First-principles data

LDA on r2SCAN+rVV10 geometries run on unsupported (-111) nanosheet comprising 6 cationic layers of m-HfO2 (P21/c), Hf-site In doping at mid-thickness, 2 In and 1 vacant O site per 44 Å² of film, uncapped (remark: not checked against measurements) finished: solution energy (taking up bixbyite In2O3 and giving off monoclinic HfO2) = 1.068 eV per In, absolute change in vacuum-level offset upon doping = 0.12 eV